{"compound": "Y₂I₂Cl", "space_group": "C2/m, no. 12", "system": "Hf incorporated on the Y sublattice (HfY) (next to 1 Cl), site fraction 1/12", "method": "rVV10", "total spin magnetic moment of the cell [Bohr magnetons]": 1, "largest atomic spin magnetic moment [Bohr magnetons]": 0.296}